Simulation summary

compound & space group & theory & mean Ca–neighbor distance (8 nearest neighbors) [Å] & mean Mg–neighbor distance (8 nearest neighbors) [Å] \\
\hline
Ba12Sr10CaMg & C2/m & r2SCAN & 4.231 & 3.948 \\
CaMg3Ti4O12 & Pm & HSE06 & 2.417 & 2.343 \\
monoclinic Ca₃MgGe₈O₂₀ & Pm, #6 & r2SCAN & 2.426 & 2.371 \\
monoclinic CaMg₃Ge₈O₂₀ & Pm, #6 & r2SCAN & 2.417 & 2.370 \\